Computed values

Zn7S3Se4 in Imm2 | PBEsol | effective mass of electrons 0.12 m_0